Computed values

clean Cu(111), surface Cu atom (bonded to 9 Cu, and to Cl and Mo of the adsorbate; 0.2 Å above the adsorbate-free surface's top heavy atom; one of 2 alike) beside the adsorbed product of the step MoCl4* → MoCl3* + Cl* (earlier: MoCl5 dissociates at its bond to Cl), adsorbate coverage of 1.14 per nm² / r2SCAN+rVV10 (remark: the product may have lower forms) / d_min(Cu–Cu): 2.47 Å / maximum bond distance r_max(Cu–Cu): 2.66 Å / copper–chlorine bond distance to the adsorbate: 2.50 Å / copper–molybdenum bond distance to the adsorbate: 3.08 Å